First-principles data

* SbTl on top of a-HfO$_2$: DFT-r2SCAN (remark: a learned potential made the glass; this method failed a lab check: effective work function on HfO₂) effective work function 4.264 eV